Simulation summary

compound & case & method & remark & lg of the substrate-to-substrate uptake rate ratio, W(110) divided by SiOCH, T = 150 °C & lg of the substrate-to-substrate uptake rate ratio, W(110) divided by SiOCH, T = 250 °C & lg of the substrate-to-substrate uptake rate ratio, W(110) divided by SiOCH, T = 350 °C \\
\hline
W(110) (bare) versus SiOCH, represented by methylated amorphous SiO$_2$ with 2.8 Si–CH$_3$ and 1.4 OH per nm² & initial uptake of tetrakis(dimethylamido)hafnium after the inhibitor acetylacetone (enol) (100 Pa; a full layer wherever it stays), precursor at 10 Pa & transition-state theory on r2SCAN+rVV10 (no better than guessing on published processes) & this method missed its lab check on sticking probabilities; first steps on ideal surfaces, not a film's selectivity; one patch of a glass that a learned potential made; the slab may have a lower form; this approach missed its lab check on selectivity; uptake on SiOCH may be too high; uptake on W(110) may be too high & -21.4 & -19.3 & -17.9 \\